Calculated properties

According to r²SCAN+rVV10, Sr₂BiSb₂ [Immm] has a smallest antimony–antimony separation d_min of 3.08 Å, a dNN(Bi–Sb) of 3.24 Å and a dNN(Sr–Sb) of 3.45 Å. According to r²SCAN, La₇Pt₁₆ [I-42m] has a smallest platinum–platinum separation d_min of 2.67 Å and a dNN(La–Pt) of 3.03 Å. According to r²SCAN, KBaHg₆ [P-6m2] has a smallest mercury–mercury separation d_min of 3.22 Å, a dNN(K–Hg) of 3.50 Å and a dNN(Ba–Hg) of 3.52 Å. At the r²SCAN level, Nb₅VMo₆ [Immm] shows a dNN(Nb–Mo) of 2.73 Å and a dNN(V–Mo) of 2.74 Å. At the r²SCAN level, YTaFe4 [F-43m] shows a smallest iron–iron separation d_min of 2.51 Å, a dNN(Ta–Fe) of 2.95 Å and a dNN(Y–Fe) of 2.95 Å. At the r²SCAN level, ScPt5Sb [P4/mmm] shows a dNN(Pt–Sb) of 2.69 Å, a smallest platinum–platinum separation d_min of 2.81 Å and a dNN(Sc–Pt) of 2.81 Å. According to r²SCAN, K₆AgF₁₂ [R-3] has a smallest fluorine–fluorine separation d_min of 1.97 Å, a dNN(Ag–F) of 2.09 Å and a dNN(K–F) of 2.60 Å. At the r²SCAN+rVV10 level, SrPtBi₃ [Pmn2₁] shows a dNN(Pt–Bi) of 2.73 Å and a dNN(Sr–Pt) of 3.23 Å. At the r²SCAN level, La₂Cu₂P₃ [C2/m] shows a smallest phosphorus–phosphorus separation d_min of 2.24 Å, a dNN(Cu–P) of 2.36 Å and a dNN(La–P) of 2.91 Å. At the r²SCAN level, Ca5Mg2Ni2 [Cmce] shows a smallest nickel–nickel separation d_min of 2.26 Å, a dNN(Ca–Ni) of 3.00 Å and a dNN(Ca–Mg) of 3.46 Å. At the r²SCAN level, Zr₂Rh₂Sn [P4/mbm] shows a dNN(Zr–Rh) of 2.70 Å and a dNN(Rh–Sn) of 2.95 Å. At the r²SCAN level, K₃Bi₃SnO₈ [R-3m] shows a dNN(Sn–O) of 2.11 Å, a dNN(Bi–O) of 2.39 Å and a dNN(K–O) of 2.76 Å. At the r²SCAN level, PbCuScSe₃ [Cmcm] shows a dNN(Cu–Se) of 2.41 Å, a dNN(Sc–Se) of 2.74 Å and a dNN(Pb–Se) of 3.13 Å. At the r²SCAN+U level, Mn₃Fe₂W(PO₄)₆ [P1] shows a dNN(P–O) of 1.48 Å, a dNN(Mn–O) of 1.86 Å, a dNN(W–O) of 1.86 Å and a dNN(Fe–O) of 2.01 Å. At the r²SCAN level, MoFe2Ge3 [Pmc21] shows a dNN(Fe–Ge) of 2.39 Å and a dNN(Mo–Ge) of 2.56 Å. At the r²SCAN level, CeCoH₆ [R-3m] shows a dNN(Co–H) of 1.51 Å and a dNN(Ce–H) of 2.47 Å. At the r²SCAN+rVV10 level, DyTmH₂Cl₄ [P-6m2] shows a dNN(Dy–H) of 2.12 Å, a dNN(Tm–H) of 2.12 Å, a dNN(Tm–Cl) of 2.74 Å and a dNN(Dy–Cl) of 2.76 Å. At the r²SCAN level, Ba₂AgIrO₆ [Fm-3m] shows a dNN(Ir–O) of 1.93 Å, a dNN(Ag–O) of 2.23 Å and a dNN(Ba–O) of 2.95 Å. According to r²SCAN+rVV10, C₁₄H₁₀BrN₃O₃S [P-1] has a dNN(H–N) of 1.02 Å, a dNN(C–H) of 1.08 Å, a dNN(O–N) of 1.22 Å, a dNN(C–O) of 1.23 Å, a dNN(C–N) of 1.34 Å and a smallest carbon–carbon separation d_min of 1.38 Å. At the r²SCAN level, Ni₁₄CuIn [Amm2] shows a smallest nickel–nickel separation d_min of 2.43 Å, a dNN(Ni–Cu) of 2.49 Å and a dNN(Ni–In) of 2.50 Å. According to r²SCAN+rVV10, K₂P [R-3m] has a smallest phosphorus–phosphorus separation d_min of 2.31 Å and a dNN(K–P) of 3.11 Å. According to r²SCAN+rVV10, OsNF₃ [Cmcm] has a dNN(Os–N) of 1.77 Å and a dNN(Os–F) of 1.89 Å. According to r²SCAN, Sc₄RhAu₃ [Pmmm] has a dNN(Sc–Rh) of 2.80 Å and a dNN(Sc–Au) of 2.86 Å. According to r²SCAN, PrPd₂Si₂ [I4/mmm] has a smallest silicon–silicon separation d_min of 2.40 Å, a dNN(Pd–Si) of 2.48 Å and a dNN(Pr–Si) of 3.23 Å.